Calculated properties

At the r2SCAN+SOC level, La2Cu4As2P (#20) (remark: doubtful: it includes the strain energy of another functional's geometry) shows a mixing enthalpy with respect to I-4m2 La2Cu4P3 and I-4m2 La2Cu4As3 of 14.70 meV atom⁻¹.

According to WC, a neutral Cs vacancy in CsB3H3 (Fm-3m) (28-atom cell, from the pure elements) (remark: doubtful: it includes the strain energy of another functional's geometry) has an E_form of 4.22 eV.

According to N12, a Ru atom occupying a Zr lattice site in ZrGeO4 (#15) (1 out of 4) has a total magnetization of the cell of 1.999 Bohr magnetons and a maximum site-projected spin moment of 1.405 Bohr magnetons.

According to r2SCAN, a P atom occupying a Mg lattice site in rock-salt MgSe (#225) (1 out of 16) has a ΔE_sub of 4.90 eV.

According to r2SCAN+rVV10, VMo2CrN4(11-20) surface (#187) (6.9 Å thick film) has a mean density of states in a window of roughly ±0.2 eV centred on E_F of 0.650 states/eV per atom.

According to r2SCAN, Pb4SO7 (#146) has a formation enthalpy of -0.75 eV atom⁻¹. Experimentally, Pb4SO7 (phase not stated) has a formation enthalpy of -388.8 kcal/mol (298 K).

According to HSE06, a (11-20)-cut slab of RuCo2PtAl4 (roughly 8 Å in thickness, a {110} face of the cubic parent, outermost aluminum substituted with germanium) has a mean density of states in a window of roughly ±0.2 eV centred on E_F of 0.355 states/eV per atom.

According to r2SCAN, a neutral Zr vacancy defect in Zr3Co2PdAl3 (#157) (27-atom supercell, referenced to the pure elements) has an E_form of 3.97 eV.

According to r2SCAN+D4, a neutral Te interstitial in La5Zn2Te (#140) (32-atom supercell, referenced to the pure elements) (remark: doubtful) has an E_form of -1.72 eV.

At the PBEsol level, Ba2ZnHg3Al2Ge2 (#5) shows a formation enthalpy of -0.40 eV atom⁻¹.

According to MACE-MPA-0+D3(BJ) (machine-learned potential), In8Se5S3 (Cm) has a bulk modulus K of 32 GPa.

According to HSE06, a neutral Mg-on-Pt antisite defect (next to 4 Mo and 8 Pt) in MgMoPt6 (#123) (cell size N_atoms = 32) has a mean density of states in a window of roughly ±0.4 eV centred on E_F of 0.407 states/eV per atom.

At the HSE06 level, RbSr2TaO5(0 1 0) surface (#71) (6.2 Å thick film) shows a calculated energy band gap of 3.33 eV.

According to PET-OMAD-S (machine-learned potential), In3Al2N2P3(0 1 0) surface (#44) (5.8 Å thick film) has an E_surf of 1.04 J/m2.

According to PBEsol, Pb3Zn2Sn3S8 (#8) has an average distance between Zn and its 6 nearest neighbours of 2.750 angstrom.

According to optPBE-vdW, an Ir atom occupying a Mo lattice site in BaMoO4 (#15) (1 out of 4) has a calculated largest eigenvalue gap in the neighborhood of the Fermi level of 1.490 eV and a calculated highest occupied to lowest unoccupied eigenvalue gap of 0.448 eV. In the lab, undoped BaMoO4 (scheelite, I41/a) shows an optical gap of 4.5 eV (powder, ball-milled 5 h at 500 rpm, crystallite size 24 nm, UV-Vis absorption).

At the vdW-DF3-opt1 level, the (100) surface of NbRhPtCu (I-4m2) (3.9 Å film) shows a mean density of states in a window of roughly ±0.2 eV centred on E_F of 0.510 states/eV per atom.

At the PBEsol level, VO(1 0 0) surface (#129) (12.6 Å thick film) shows a work function φ of 3.72 eV.

According to HISS, the (001) surface of NbAu2 (I4/mmm) (12.1 Å film) (remark: doubtful: it includes the strain energy of another functional's geometry) has an E_surf of 1.17 J/m2.

According to PBEsol, Nb3Ru5Co2Ag2 (#6) has an a of 5.464 angstrom, a length of lattice vector b of 3.802 angstrom and a c lattice constant of 8.588 angstrom.

At the BEEF-vdW level, BaPd2Al5(0 1 0) surface (#71) (7.3 Å thick film) shows a work function φ of 3.74 eV.

At the rMS-RPBEl level, Ti6Ga2N (#123) shows a calculated energy band gap of 0.00 eV.

At the r2SCAN level, Na substituting for Ba (10-fold site) in Ba3SiO5 (I4/mcm) (1 in 12) shows a total magnetization of the cell of 1 Bohr magnetons and a maximum site-projected spin moment of 0.248 Bohr magnetons.

According to HSE06, RhNi2Te6(11-20) surface (#162) (10.1 Å thick film) has a calculated energy band gap of 0.00 eV.

At the PBEsol level, AlP3 (#166) shows a bulk modulus K of 80 GPa.

At the MS1 level, Re on a lattice site (11-fold site) in omega-phase Ti (1 out of 36) shows a mean density of states in a window of roughly ±0.4 eV centred on E_F of 1.087 states/eV per atom.

According to BEEF-vdW, a neutral Ge-on-vanadium antisite defect (site 3 of 4) in V6WGe (#38) (cell size N_atoms = 32) has a mean density of states in a window of roughly ±0.4 eV centred on E_F of 1.006 states/eV per atom.

According to PBEsol, Ca2BiAs(1 1 0) surface (#123) (7.5 Å thick film) has a work function φ of 3.76 eV.

At the MS1 level, a W atom occupying a Ta lattice site in Ta2PdS6 (#12) (1 out of 6) shows a mean density of states in a window of roughly ±0.4 eV centred on E_F of 0.148 states/eV per atom.

At the PET-MAD-S 1.6+D3(BJ) (machine-learned potential) level, NaIrS2(10-10) surface (#164) (6.3 Å thick film) shows an E_surf of 1.14 J/m2.

At the SevenNet-0 (machine-learned potential) level, Au substituting for Cu (next to 5 In and 9 Ni) in Ni5Cu3In4 (P3m1) (1 in 9) shows a ΔE_sub of 0.05 eV.

At the PBEsol level, the (010) surface of Mg2La3In4 (C2/m) (7.4 Å film) shows an E_surf of 1.00 J/m2.